Simulation summary

When GaAl3Sb4 (11-20) (R3m) (4.4 Å film) is calculated with PBEsol, the γ_surf is 0.52 J/m2.
We ran PBE on MgZn3O4 (010) (Cm) (8.2 Å film) and found that its γ_surf is 1.00 J/m2.
We ran PET-MAD-S 1.6 (machine-learned potential) on the (010) surface of Ga3AsSb2 (Imm2) (19.0 Å film) and found that its γ_surf is 0.55 J/m2.
When the (11-20) surface of SiC (R-3m) (10.8 Å film) is calculated with non-SCC DFTB (tight binding), the γ_surf is 2.34 J/m2. In experiments on SiC (hexagonal, P63mc), the mean surface energy is 3 J/m².
We ran PBEsol on CdZnS2 (11-20) (R3m) (5.9 Å film) and found that its γ_surf is 0.47 J/m2.
When HfO2 (010) (Pca2_1) (5.1 Å film) is calculated with LDA (remark: doubtful: it includes the strain energy of another functional's geometry), the γ_surf is 1.94 J/m2.
When the (111) surface of Cu2O (Pn-3m) (7.3 Å film) is calculated with LDA+U (remark: doubtful: it includes the strain energy of another functional's geometry), the γ_surf is 1.18 J/m2.
When GaAlN2 (010) (Cm) (6.3 Å film) is calculated with PET-OMAD-S (machine-learned potential), the γ_surf is 2.06 J/m2.